Task: estimate the HSE06 result for the complex formed by substitutional lanthanum on the zirconium site and substitutional nitrogen on the oxygen site (LaZr–NO) in monoclinic ZrO2 (charge -1, spin 1/2, on the O site with 4 Zr at a mean 2.21 Å, about C1 symmetry, nucleus: Zr with 6 O at 2.05 to 2.36 Å and 1 N at 2.19 Å, 2.19 Å from the atom with the most spin) (remark: this charge is never the stable one; the isotropic part is numerically unsure by about 3 MHz; the isotropic part lacks core polarization).
Answer: a_iso(⁹¹Zr) 10.8 MHz

Q: What does ωB97X-D3(BJ) give for gaseous LaH(iPr)2⁻ (doublet, rearranged, anion of: hydridodiisopropyllanthanum)?
A: The La Hirshfeld charge is 0.09 e and the Hirshfeld ρs(La) is 0.86.

Task: estimate the RPBE//r2SCAN+rVV10 result for the reaction NH3(g) + CH3* → NH2* + CH4(g) (exchange with a surface group; the molecule's H atom bonds to the surface group's C atom, and the rest of the molecule stays on the surface) at a surface In atom next to N on otherwise adsorbate-free GaN(10-10) surface (H* on an N next to the site, 1.32 nm² cell) (remark: not checked against measurements).
Answer: ΔE_ads before reaction (negative if bound) -0.93 eV, reaction energy after desorption of the gaseous product, relative to the separated reactants -0.52 eV, reaction energy to the adsorbed product state, referenced to the separated reactants, before desorption -0.41 eV and desorption energy of the volatile product -0.11 eV

Q: What does r2SCAN give for the complex formed by hydrogen in an interstitial position and hydrogen in an interstitial position (H(i)–H(i)) in GaP (charge 0, D2d symmetry, local vibrational mode: the highest of 3, mainly a stretch of H-H)?
A: The vibrational frequency in the harmonic approximation is 4111 1/cm, the harmonic wavenumber for a supercell of 64 lattice sites with single-k-point sampling is 4125 1/cm and the harmonic vibrational frequency of the doubly deuterated defect (both H → D) is 2908 1/cm.

Q: What does optB88-vdW//rev-vdW-DF2 give for the Ir(acac)3 adsorbate on the (111) face of Ir bearing an adlayer of 15.5 zinc atoms per square nanometer (1.61 nm² cell, acac: acetylacetonate) (remark: the same calculation in rev-vdW-DF2 missed its lab check on clean surfaces)?
A: The chemisorption or physisorption energy (negative if bound) is -0.71 eV.

Q: What does rev-vdW-DF2 give for P/1T-PtSe2 monolayer (single adatom) (remark: the same calculation in r2SCAN+rVV10 missed its lab check on barriers; the adatom is metastable, as it's lower once it enters or rearranges the surface; it may sink or react before it hops; the program warned about an electronic state)?
A: The hopping barrier along the easiest diffusion direction is 1.015 eV.

Q: What does r2SCAN give for an In atom (neighbours O at 2.18, 2.19, 2.19, 2.21 and 2.23 Å; H at 1.96 Å; nearest metal In at 3.05 Å; 1.96 Å from the defect) at interstitial H (charge -1; as H on metal; nearest metals In at 2.0 Å, In at 2.0 Å, Zn at 2.6 Å, Zn at 3.0 Å and Ga at 3.2 Å) in amorphous 5:1:3 indium-gallium-zinc oxide (remark: such values missed their lab check, which had only other elements; a learned potential made the glass; usually not the lowest form at this charge)?
A: The indium-115 quadrupolar coupling C_Q is 114 MHz and the quadrupole asymmetry parameter η is 0.76.

Q: What does r2SCAN+rVV10 + harmonic transition-state theory on rescaled r2SCAN geometries and vibrations give for interstitial chlorine (Cl(i)) diffusion in Mo2C (Pbcn, orthorhombic) (along [001], the fastest diffusion direction, p(HCl) = p(H2) = 1 bar, assuming a dilute solution and no compound formation) (remark: not checked against measurements; the lowest interstitial has a host atom off its site, which may take a high barrier to reach; in the undisturbed crystal it would dissolve less, bind to vacancies more strongly and perhaps move faster; the small cell strains the saddle, raising its energy; one saddle of the network is mostly a move of host atoms, with an assumed prefactor; reaching this path from the most stable site may cost more)?
A: The log10 P (permeability in atoms/m/s, T = 100 °C) is -69.2, the log10 P (permeability in atoms/m/s, T = 400 °C) is -31.0 and the log10 P (permeability in atoms/m/s, T = 800 °C) is -13.2.